Calculated properties

We ran LAK on r²SCAN geometries on an O atom (bonded to 1 In and 2 Zn at 1.87 to 2.05 Å) in amorphous InGaZnO4 of low density (4.75 g/cm³) (defect-free, quenched sample 3) (remark: such values missed their lab check; a learned potential made the glass) and found that its C_Q(¹⁷O) is 4.66 MHz.